Computed values

r2SCAN+D3(BJ) run on TiZr₃SSe₇ (space group P3m1, no. 156) finished: lowest zone-center optical phonon frequency (negative if imaginary) = 18.45 cm⁻¹